DFT results

compound, space group, system, theory, remark, transition level ε(0/1+) measured from the VBM [eV], transition level ε(0/1+) measured down from the CBM [eV], observed
wurtzite gallium mononitride, No. 186, Ge dopant on a Ga site (Ge(Ga)), r2SCAN with HSE06 band edges + a hydrogenic model with r2SCAN's band mass, the host's gap may be too narrow; this method missed its lab check, 3.19, 0.03, "GaN (P63mc): defect level below the conduction band 30 meV (for Ge, donor, Ga site, optical studies)"